* InGaZnO4 in the amorphous state, In atom (neighbours O at 2.04, 2.12, 2.12, 2.14 and 2.29 Å; nearest metal Zn at 2.97 Å; 4.86 Å from the defect) at an O vacancy (charge +1; the missing O was bonded to 3 In and 1 Ga; nearest metals In at 2.1 Å, In at 2.3 Å, Ga at 2.3 Å, In at 2.5 Å and Ga at 3.4 Å): LAK on r2SCAN geometries (remark: a learned potential made the glass; it may ionize in a larger cell; this form is never the stable one in HSE06) s-channel spin population in the atom's projector augmented-wave sphere 0.006 electrons, p component of the local spin magnetization in the PAW sphere 0.001 electrons, atomic d spin population ρd within the PAW radius 0.000 electrons
* gaseous In(allyl)Me2, name: (allyl)dimethylindium: ωB97X-D3(BJ) net atomic charge of indium in the Hirshfeld scheme 0.56 e, Hirshfeld fragment charge q(allyl) -0.19 e, net Hirshfeld charge of each methyl (CH3) ligand -0.19 e